First-principles data

[r2SCAN+SOC] HfZr3NbN5 in I4mm, neutral Hf on the Zr site (site 2 of 3), supercell size: 50 atoms (remark: doubtful): density of states within about 0.4 eV of the Fermi level = 0.341 states/eV per atom